DFT results

When one H2O molecule on free-standing graphene with a four-atom hole (one C and its three neighbours) is calculated with transition-state theory on r2SCAN+rVV10 (remark: not checked against measurements; assumes that the spin changes freely; rough, by a factor of ten or more; no tunnelling), the log10 of the permeation rate per pore in s⁻¹ from the gas at 1 bar and 25 °C is -43.9, the log₁₀ of the preexponential factor A in s⁻¹ for crossing the membrane, per opening, from gas at 25 °C and 1 bar is 2.9, the log10 of the permeation rate per pore in s⁻¹ from the gas at 1 bar and 400 °C is -16.8 and the log₁₀ of the preexponential factor A in s⁻¹ for crossing the membrane, per opening, from gas at 400 °C and 1 bar is 3.9.
We ran transition-state theory on HSE06-D3(BJ) on r2SCAN+rVV10 geometries on one fluorine atom on suspended monolayer 1H-MoS2 with a single top-side sulfur vacancy (remark: not checked against measurements; bonds of the sheet break open; the atom probably desorbs more easily than it passes; rough, by a factor of ten or more; no tunnelling) and found that its base-10 log of the rate constant for penetrating the sheet in s⁻¹, from the site reached on landing from above, at 25 °C is -88.8 and its base-10 log of the rate constant for penetrating the sheet in s⁻¹, from the site reached on landing from above, at 400 °C is -32.2.
When an isolated Se atom on free-standing pristine single-layer 1H-MoS2 is calculated with transition-state theory on rev-vdW-DF2 on r2SCAN+rVV10 geometries (remark: not checked against measurements; bonds of the sheet break open; the guest pulls one of the sheet's atoms from its place; the atom probably desorbs more easily than it passes; rough, by a factor of ten or more; no tunnelling), the decimal logarithm of the 25 °C crossing rate in s⁻¹ over the through-sheet barrier from the as-landed state is -100.4 and the decimal logarithm of the 400 °C crossing rate in s⁻¹ over the through-sheet barrier from the as-landed state is -38.1.
We ran transition-state theory on rev-vdW-DF2 on r2SCAN+rVV10 geometries on one S atom on free-standing graphene with a six-carbon vacancy (one hexagon) functionalized with 6 F atoms, one per rim carbon (remark: not checked against measurements; the atom probably desorbs more easily than it passes; rough, by a factor of ten or more; no tunnelling) and found that its decimal logarithm of the 25 °C crossing rate in s⁻¹ over the through-sheet barrier from the as-landed state is -17.2 and its decimal logarithm of the 400 °C crossing rate in s⁻¹ over the through-sheet barrier from the as-landed state is -0.5.
We ran transition-state theory on r2SCAN+rVV10 on one H atom on a suspended h-BN monolayer with a V_B whose 3 rim atoms are O-substituted (remark: not checked against measurements; the atom probably desorbs more easily than it passes; rough, by a factor of ten or more; no tunnelling) and found that its decimal logarithm of the 25 °C crossing rate in s⁻¹ over the through-sheet barrier from the as-landed state is -10.3, its base-10 logarithm of the rate prefactor in s⁻¹ for passing through the sheet from the landing position, T = 25 °C is 9.3, its decimal logarithm of the 400 °C crossing rate in s⁻¹ over the through-sheet barrier from the as-landed state is 1.5 and its base-10 logarithm of the rate prefactor in s⁻¹ for passing through the sheet from the landing position, T = 400 °C is 10.2.
When one F atom on free-standing monolayer h-BN with a single B vacancy whose 3 rim atoms are replaced by O is calculated with transition-state theory on rev-vdW-DF2 on r2SCAN+rVV10 geometries (remark: not checked against measurements; bonds of the sheet break open; rough, by a factor of ten or more; no tunnelling), the decimal logarithm of the 25 °C crossing rate in s⁻¹ over the through-sheet barrier from the as-landed state is -19.7 and the decimal logarithm of the 400 °C crossing rate in s⁻¹ over the through-sheet barrier from the as-landed state is -1.7.
We ran transition-state theory on RPBE-D3(0) on r2SCAN+rVV10 geometries on one Ar atom on free-standing graphene with a trivacancy (remark: not checked against measurements; assumes that the spin changes freely; rough, by a factor of ten or more; no tunnelling) and found that its log10 of the permeation rate per pore in s⁻¹ from the gas at 1 bar and 25 °C is -86.0 and its log10 of the permeation rate per pore in s⁻¹ from the gas at 1 bar and 400 °C is -35.0.
When one Br atom on free-standing monolayer H-phase WS2 with the closest cross-face pair of S vacancies is calculated with transition-state theory on HSE06-D3(BJ) on r2SCAN+rVV10 geometries (remark: not checked against measurements; bonds of the sheet break open; new bonds form within the sheet; an electronic state is unsure; the atom probably desorbs more easily than it passes; rough, by a factor of ten or more; no tunnelling), the decimal logarithm of the 25 °C crossing rate in s⁻¹ over the through-sheet barrier from the as-landed state is -61.8 and the decimal logarithm of the 400 °C crossing rate in s⁻¹ over the through-sheet barrier from the as-landed state is -20.5.